First-principles data

r2SCAN run on O-site Cl dopant in a-InGaZnO₄ (3 K/ps quench), at an O site originally bonded to Ga at 1.88 Å, Zn at 2.02 Å, Zn at 2.10 Å, In at 2.29 Å (remark: a learned potential made the glass; not checked against measurements; one site in one model; includes a lasting rearrangement of the glass) finished: transition level below conduction band (+1/-1) = -1.13 eV